Simulation summary

| formula | symmetry | system | theory | remark | result | measured |
|---|---|---|---|---|---|---|
| monoclinic Y4SnBiS2 | P2/m, #10 | - | HSE03 | - | mean atomic volume 25.8 Å³/atom | - |
| rhombohedral GeI3 | R-3, #148 | -1.5% biaxial strain in the (10-10) plane | evGW0@r2SCAN | - | theoretical electronic band gap 4.09 eV | - |
| monoclinic Cd8SeS3Te4 | Pm, #6 | at 1 GPa | HSE06 hybrid DFT | - | largest S–ligand distance in the first coordination shell 2.624 Å; volume change -2.040 % | - |
| orthorhombic La3TiO4Cl5 | Pnma, #62 | -3% biaxial strain in the (100) plane | HSE06 hybrid DFT | - | me* 2.00 m₀ | - |
| cubic La3Au3Sb4 | I-43d, #220 | - | DFT (PBEsol) | - | mean atomic volume 25.5 Å³/atom | - |
| Ta2MnPt9 | P4/mmm | - | DFT (PBEsol) | - | mean atomic volume 15.2 Å³/atom | - |
| trigonal Hf3Zr2RuN6 | P3m1, #156 | - | DFT-LDA | doubtful: it includes the strain energy of another functional's geometry | ΔEf -1.61 eV per atom | - |
| SrOsFeO6 | P-31m | - | DFT (PBEsol) | not the ground state | length of lattice vector a 5.101 Å; c 10.52 Å; crystal density 6.021 g/cm3; nearest-neighbor distance averaged over all atoms 1.960 Å | - |
| tetragonal CoPd2PtNi4 | P4/mmm, #123 | - | DFT (PBEsol) | doubtful | magneto-crystalline anisotropy energy per atom (positive values indicate an easy axis) 0.016 meV per atom; K_MCA (> 0 for an easy axis) 0.206 MJ/m³ | - |
| AgGaS2 | P3m1 | - | HSE06 hybrid DFT | - | theoretical electronic band gap 1.83 eV | AgGaS2 (chalcopyrite, I-42d): band gap = 2.73 eV (300 K) |
| orthorhombic Mo4Ag3 | Fmmm, #69 | - | r2SCAN meta-GGA | - | length of lattice vector a 3.217 Å; length of lattice vector b 4.236 Å; c 33.20 Å; crystal density 10.38 g/cm3; nearest-neighbor distance averaged over all atoms 2.660 Å | - |
| trigonal Cd2Zn2Se3Te | P3m1, #156 | - | PET-MAD-S 1.6 (machine-learned potential) | - | bulk modulus B 49 GPa | - |
| cubic CoNiSn | F-43m, #216 | - | DFT (PBEsol) | not the ground state | bulk modulus B 136 GPa | - |
| orthorhombic Cu3Pt3NiSn | Amm2, #38 | - | r2SCAN meta-GGA | - | ΔEf -0.19 eV per atom | - |
| tetragonal Mn4NiAl5 | P4/mmm, #123 | - | PET-OMat-S (machine-learned potential) | - | min. optical phonon freq. at Γ (imag. as negative) 88.30 cm^-1 | - |
| Au3AgIn2 | P3m1 | - | HSE06 hybrid DFT | - | D(E) averaged from about 0.2 eV below to about 0.2 eV above EF 0.238 states/eV per atom | - |